Computed values

hexagonal AuRhO2 (P6_3/mmc, #194) by SevenNet-l3i5 (machine-learned potential) -> bulk modulus 163 GPa
hexagonal LuNiZn4 (P-6m2, #187) by OFR2 -> density of states within about 0.2 eV of the Fermi level 0.486 states/eV per atom
tetragonal HfCoCuSi2 (I-4m2, #119), in the unit cell of HfRhCuSi2 by AM05 -> density of states within about 0.2 eV of the Fermi level 0.664 states/eV per atom
monoclinic Pb2CdO2ICl (Cm, #8) by rVV10 -> mean electron mass 0.55 electron masses
tetragonal zinc oxide (I4cm, #108), ε_biax = -1.5% in the (110) plane by DD-r2SCANH -> calculated band gap 3.32 eV [expt.: unstrained ZnO (wurtzite, P63mc): band gap 3.37 eV]
orthorhombic Sr2MnO3 (Immm, #71) by GAM -> net moment 0.64 μB per atom
orthorhombic CaAg2Ge2 (Fmmm, #69) by r2SCAN -> lattice constant a 6.103 Å, lattice constant b 6.110 Å, lattice constant c 10.92 Å, density 6.543 g/cm³, mean distance to the nearest neighbour 2.673 Å, mean distance from Ag to its 4 nearest neighbours 2.647 Å
hexagonal TaAuCo (P6_3/mmc, #194) by r2SCAN -> lowest optical phonon at the zone centre (negative if imaginary) -69.99 cm⁻¹